With r²SCAN, we obtain for Ca4Cu2Mn9O24 in Cm an enthalpy of formation of -2.2 eV/atom.

Calculations on Cu2Hf3F15 in P2/m with r²SCAN yield a density of 4.44 g/cm³, a formation energy with respect to competing phases of 161 meV/atom, a cohesive energy per atom of 5.31 eV/atom and a DOS(EF) of 0.08 per eV per atom.

Calculations on UCoC2 in P4/nmm, tetragonal with r²SCAN yield a largest atomic magnetic moment of 1.01 μ_B, a magnetization of 0.00 T, a Fermi-level spin polarization magnitude of 0.0 % and a min(E_non-FM) − EFM of -71.2 meV per magnetic atom.

Calculations on ZrNiP in P63/mmc, hexagonal (wavelength: 633, thickness: 10) with r2SCAN, for the best-conducting or the mean polarisation yield a lowest plasmon energy ħω_p (highest-conductivity or averaged polarization) of 17.67 eV.

With r²SCAN, we obtain for MgMnN2 in I41/amd a magnetic moment per atom of 0.8 μB/atom.

Calculations on BaMnCoAs2 in P4/mmm, tetragonal with r²SCAN yield a mean atomic volume of 21 Å^3/atom.

Calculations on MgCdV2O6 in P21/m with r²SCAN yield a largest atomic magnetic moment of 0.71 μ_B, a magnetization of 0.19 T and a min(E_non-FM) − EFM of 1 meV per magnetic atom.

Calculations on NpO2(CO3) in Imm2 with r2SCAN+rVV10 yield a density of 5.92 g/cm³, a formation energy with respect to competing phases of -86 meV/atom and a cohesive energy per atom of 6.18 eV/atom.